Simulation summary

amorphous In-Ga-Zn oxide (In:Ga:Zn = 1:4:1), H atom (of a hydroxyl; nearest O at 0.961 and 2.34 Å; its O has Zn at 1.96 Å (which has 4 O), Ga at 2.12 Å (5 O), In at 2.52 Å (6 O)) at interstitial H (charge -1; as a hydroxyl; nearest metals Ga at 2.4 Å, Zn at 2.4 Å, Ga at 2.5 Å, Ga at 2.5 Å and In at 2.8 Å)
functional: DFT (r2SCAN)
remark: such values missed their lab check, which had only other elements; a learned potential made the glass; metals trap two of the electrons, and in HSE06 such forms are almost never as stable as charge +1
²H quadrupolar coupling constant (C_Q): 0.314 MHz
asymmetry ηQ of the quadrupole coupling tensor: 0.07

amorphous Ga-Zn-O with Ga:Zn = 1:2, H atom (neighbours Ga at 1.57 Å (which has 3 O), Zn at 1.99 Å (3 O); nearest O at 2.54 and 2.56 Å) at an O vacancy holding two H (charge 0; as two H on metals; the missing O was bonded to 1 Ga and 3 Zn; nearest metals Ga at 1.7 Å, Zn at 2.2 Å, Zn at 2.4 Å, Zn at 2.5 Å and Zn at 3.3 Å)
functional: HSE06 on r2SCAN geometries
remark: such values missed their lab check, which had only other elements; a learned potential made the glass; includes a lasting rearrangement of the glass
²H quadrupolar coupling constant (C_Q): 0.076 MHz
asymmetry ηQ of the quadrupole coupling tensor: 0.17

amorphous multicomponent oxide with In, Ga and Zn cations in a mole ratio of 1:3:6, H atom (neighbours In at 1.84 Å (which has 4 O), In at 2.10 Å (5 O); nearest O at 2.47 and 2.63 Å; H at 2.12 Å) at an O vacancy holding two H (charge 0; as two H on metals; the missing O was bonded to 3 In and 1 Zn; nearest metals Zn at 2.3 Å, In at 2.3 Å, In at 2.4 Å, In at 2.5 Å and In at 3.0 Å)
functional: HSE06 on r2SCAN geometries
remark: such values missed their lab check, which had only other elements; a learned potential made the glass
²H quadrupolar coupling constant (C_Q): 0.041 MHz
asymmetry ηQ of the quadrupole coupling tensor: 0.62

amorphous Ga-Zn-O with Ga:Zn = 5:1, H atom (neighbours Ga at 1.63 Å (which has 4 O), Ga at 2.08 Å (4 O); nearest O at 2.34 and 2.38 Å) at an O vacancy holding one H (charge -1; as H on metal; the missing O was bonded to 2 Ga and 2 Zn; nearest metals Zn at 1.6 Å, Ga at 1.8 Å, Ga at 2.1 Å, Zn at 2.2 Å and Ga at 3.2 Å)
functional: DFT (r2SCAN)
remark: such values missed their lab check, which had only other elements; a learned potential made the glass; metals trap two of the electrons
²H quadrupolar coupling constant (C_Q): 0.053 MHz
asymmetry ηQ of the quadrupole coupling tensor: 0.39

amorphous multicomponent oxide with In, Ga and Zn cations in a mole ratio of 3:1:2, H atom (of a hydroxyl; nearest O at 0.980 and 2.15 Å; its O has Zn at 2.11 Å (which has 4 O), In at 2.17 Å (5 O), In at 2.34 Å (6 O)) at interstitial H (charge +1; as a hydroxyl; nearest metals Zn at 2.4 Å, In at 2.5 Å, Zn at 2.7 Å, In at 2.8 Å and Ga at 2.8 Å)
functional: HSE06 on r2SCAN geometries
remark: such values missed their lab check, which had only other elements; a learned potential made the glass
²H quadrupolar coupling constant (C_Q): 0.255 MHz
asymmetry ηQ of the quadrupole coupling tensor: 0.05

amorphous Ga-Zn-O with Ga:Zn = 2:1, H atom (neighbours Ga at 1.54 Å (which has 3 O), Zn at 2.07 Å (4 O); nearest O at 2.17 and 2.71 Å) at an O vacancy holding one H (charge +1; as H on metal; the missing O was bonded to 2 Ga and 1 Zn; nearest metals Ga at 2.1 Å, Zn at 2.4 Å, Ga at 2.5 Å, Ga at 2.6 Å and Zn at 3.2 Å)
functional: HSE06 on r2SCAN geometries
remark: such values missed their lab check, which had only other elements; a learned potential made the glass
²H quadrupolar coupling constant (C_Q): 0.075 MHz
asymmetry ηQ of the quadrupole coupling tensor: 0.25

amorphous In-Ga-Zn oxide (In:Ga:Zn = 2:1:2), H atom (neighbours Ga at 1.75 Å (which has 4 O), In at 1.77 Å (4 O); nearest O at 2.40 and 2.52 Å) at interstitial H (charge -1; as H on metal; nearest metals Ga at 1.7 Å, In at 1.8 Å, Zn at 3.0 Å, In at 3.0 Å and Zn at 3.1 Å)
functional: DFT (r2SCAN)
remark: such values missed their lab check, which had only other elements; a learned potential made the glass; usually not the lowest form at this charge; includes a lasting rearrangement of the glass
²H quadrupolar coupling constant (C_Q): 0.085 MHz
asymmetry ηQ of the quadrupole coupling tensor: 0.14

amorphous In-Zn-O with In:Zn = 2:1, H atom (of a hydroxyl; nearest O at 1.027 and 1.55 Å; its O has In at 2.20 Å (which has 5 O), In at 2.32 Å (6 O), In at 2.41 Å (6 O)) at an O vacancy holding two H (charge +2; as one H on metal and a hydroxyl; the missing O was bonded to 2 In and 2 Zn; nearest metals Zn at 2.2 Å, In at 2.2 Å, Zn at 2.3 Å, In at 2.6 Å and In at 2.9 Å)
functional: LAK on r2SCAN geometries
remark: such values missed their lab check, which had only other elements; a learned potential made the glass; includes a lasting rearrangement of the glass
²H quadrupolar coupling constant (C_Q): 0.135 MHz
asymmetry ηQ of the quadrupole coupling tensor: 0.11

amorphous In-Ga-Zn oxide (In:Ga:Zn = 2:1:3), H atom (of a hydroxyl; nearest O at 0.973 and 2.18 Å; its O has In at 2.12 Å (which has 4 O), In at 2.32 Å (5 O), In at 2.60 Å (6 O)) at interstitial H (charge +1; as a hydroxyl; nearest metals In at 2.5 Å, In at 2.7 Å, In at 2.8 Å, Zn at 2.9 Å and Zn at 3.1 Å)
functional: HSE06 on r2SCAN geometries
remark: such values missed their lab check, which had only other elements; a learned potential made the glass
²H quadrupolar coupling constant (C_Q): 0.282 MHz
asymmetry ηQ of the quadrupole coupling tensor: 0.06

amorphous In-Ga-Zn oxide (In:Ga:Zn = 4:1:1), H atom (of a hydroxyl; nearest O at 0.980 and 1.81 Å; its O has In at 2.20 Å (which has 6 O), In at 2.32 Å (6 O)) at interstitial H (charge -1; as a hydroxyl; nearest metals In at 2.5 Å, In at 2.7 Å, In at 2.8 Å, In at 3.2 Å and In at 3.3 Å)
functional: DFT (r2SCAN)
remark: such values missed their lab check, which had only other elements; a learned potential made the glass; metals trap two of the electrons, and in HSE06 such forms are almost never as stable as charge +1; includes a lasting rearrangement of the glass
²H quadrupolar coupling constant (C_Q): 0.249 MHz
asymmetry ηQ of the quadrupole coupling tensor: 0.11

glassy In2O3, H atom (neighbours In at 1.83 Å (which has 4 O), In at 2.13 Å (5 O), In at 2.39 Å (4 O); nearest O at 2.76 and 2.79 Å) at an O vacancy holding one H (charge +1; as H on metal; the missing O was bonded to 4 In; nearest metals In at 2.0 Å, In at 2.3 Å, In at 2.4 Å, In at 2.8 Å and In at 4.0 Å)
functional: HSE06 on r2SCAN geometries
remark: such values missed their lab check, which had only other elements; a learned potential made the glass
²H quadrupolar coupling constant (C_Q): 0.041 MHz
asymmetry ηQ of the quadrupole coupling tensor: 0.50

amorphous InGaZnO4 generated with a cooling rate of 3 K/ps, H atom (neighbours In at 1.93 Å (which has 5 O), In at 2.02 Å (4 O); nearest O at 2.63 and 2.63 Å) at an O vacancy holding two H (charge +2; as one H on metal and a hydroxyl; the missing O was bonded to 2 In and 2 Zn; nearest metals In at 2.1 Å, In at 2.1 Å, Zn at 2.2 Å, Zn at 2.5 Å and Ga at 3.4 Å)
functional: LAK on r2SCAN geometries
remark: such values missed their lab check, which had only other elements; a learned potential made the glass; the sign means little, as η is near 1
²H quadrupolar coupling constant (C_Q): 0.030 MHz
asymmetry ηQ of the quadrupole coupling tensor: 0.93

amorphous In-Zn-O with In:Zn = 1:1, H atom (neighbours Zn at 1.86 Å (which has 3 O), In at 1.91 Å (4 O), Zn at 1.98 Å (3 O); nearest O at 2.81 and 2.83 Å) at an O vacancy holding one H (charge +1; as H on metal; the missing O was bonded to 1 In and 3 Zn; nearest metals In at 1.8 Å, Zn at 2.1 Å, Zn at 2.3 Å, Zn at 3.1 Å and Zn at 3.3 Å)
functional: DFT (r2SCAN)
remark: such values missed their lab check, which had only other elements; a learned potential made the glass; includes a lasting rearrangement of the glass; the sign means little, as η is near 1
²H quadrupolar coupling constant (C_Q): -0.030 MHz
asymmetry ηQ of the quadrupole coupling tensor: 0.91

amorphous multicomponent oxide with In, Ga and Zn cations in a mole ratio of 3:2:1, H atom (neighbours Ga at 1.63 Å (which has 4 O), Zn at 2.25 Å (4 O), In at 2.42 Å (5 O); nearest O at 2.46 and 2.52 Å) at an O vacancy holding one H (charge -1; as H on metal; the missing O was bonded to 2 In, 1 Ga and 1 Zn; nearest metals Ga at 1.9 Å, Zn at 2.1 Å, In at 2.2 Å, In at 2.4 Å and In at 3.6 Å)
functional: LAK on r2SCAN geometries
remark: such values missed their lab check, which had only other elements; a learned potential made the glass; it may ionize in a larger cell; metals trap two of the electrons, and in HSE06 such forms are almost never as stable as charge +1
²H quadrupolar coupling constant (C_Q): 0.065 MHz
asymmetry ηQ of the quadrupole coupling tensor: 0.11

amorphous Ga2O3, H atom (neighbours Ga at 1.55 Å (which has 3 O), Ga at 1.93 Å (4 O); nearest O at 2.42 and 2.47 Å) at an O vacancy with one H 2.9 Å away (charge -1; as H on metal; the missing O was bonded to 3 Ga; the metals nearest to the vacant site are Ga at 1.3 Å, Ga at 1.6 Å, Ga at 2.6 Å, Ga at 3.5 Å and Ga at 3.5 Å)
functional: HSE06 on r2SCAN geometries
remark: such values missed their lab check, which had only other elements; a learned potential made the glass; metals trap two of the electrons
²H quadrupolar coupling constant (C_Q): 0.103 MHz
asymmetry ηQ of the quadrupole coupling tensor: 0.03

amorphous multicomponent oxide with In, Ga and Zn cations in a mole ratio of 1:3:2, H atom (of a hydroxyl; nearest O at 0.975 and 1.85 Å; its O has Zn at 2.03 Å (which has 4 O), In at 2.22 Å (5 O), Ga at 2.27 Å (5 O)) at interstitial H (charge +1; as a hydroxyl; nearest metals Zn at 2.2 Å, Zn at 2.4 Å, In at 2.6 Å, Zn at 2.6 Å and Ga at 2.9 Å)
functional: HSE06 on r2SCAN geometries
remark: such values missed their lab check, which had only other elements; a learned potential made the glass
²H quadrupolar coupling constant (C_Q): 0.258 MHz
asymmetry ηQ of the quadrupole coupling tensor: 0.08

amorphous In-Ga oxide (In:Ga = 1:2), H atom (neighbours Ga at 1.56 Å (which has 3 O); nearest O at 2.69 and 2.71 Å) at an O vacancy holding one H (charge +1; as H on metal; the missing O was bonded to 3 Ga; nearest metals Ga at 1.6 Å, Ga at 2.8 Å, Ga at 2.9 Å, In at 3.1 Å and Ga at 3.5 Å)
functional: LAK on r2SCAN geometries
remark: such values missed their lab check, which had only other elements; a learned potential made the glass
²H quadrupolar coupling constant (C_Q): 0.081 MHz
asymmetry ηQ of the quadrupole coupling tensor: 0.09

amorphous In-Ga-O with In:Ga = 1:1, H atom (of a hydroxyl; nearest O at 1.020 and 1.54 Å; its O has In at 2.14 Å (which has 5 O), In at 2.19 Å (5 O), In at 2.34 Å (5 O)) at interstitial H (charge -1; as a hydroxyl; nearest metals Ga at 2.5 Å, In at 2.5 Å, In at 2.7 Å, In at 2.7 Å and In at 2.8 Å)
functional: LAK on r2SCAN geometries
remark: such values missed their lab check, which had only other elements; a learned potential made the glass; it may ionize in a larger cell; metals trap two of the electrons, and in HSE06 such forms are almost never as stable as charge +1; includes a lasting rearrangement of the glass
²H quadrupolar coupling constant (C_Q): 0.140 MHz
asymmetry ηQ of the quadrupole coupling tensor: 0.05

amorphous Ga-Zn-O with Ga:Zn = 1:1, H atom (neighbours Zn at 1.60 Å (which has 3 O), Zn at 1.67 Å (3 O); nearest O at 2.65 and 2.68 Å) at interstitial H (charge -1; as H on metal; nearest metals Zn at 1.6 Å, Zn at 1.7 Å, Ga at 2.8 Å, Ga at 3.3 Å and Zn at 3.4 Å)
functional: HSE06 on r2SCAN geometries
remark: such values missed their lab check, which had only other elements; a learned potential made the glass; usually not the lowest form at this charge; includes a lasting rearrangement of the glass
²H quadrupolar coupling constant (C_Q): 0.061 MHz
asymmetry ηQ of the quadrupole coupling tensor: 0.62

amorphous Ga-Zn oxide (Ga:Zn = 1:5), H atom (neighbours Zn at 1.67 Å (which has 3 O), Zn at 1.80 Å (4 O); nearest O at 2.71 and 2.86 Å) at interstitial H (charge -1; as H on metal; nearest metals Zn at 1.7 Å, Zn at 1.8 Å, Zn at 2.9 Å, Zn at 3.0 Å and Ga at 3.1 Å)
functional: LAK on r2SCAN geometries
remark: such values missed their lab check, which had only other elements; a learned potential made the glass; usually not the lowest form at this charge
²H quadrupolar coupling constant (C_Q): 0.058 MHz
asymmetry ηQ of the quadrupole coupling tensor: 0.26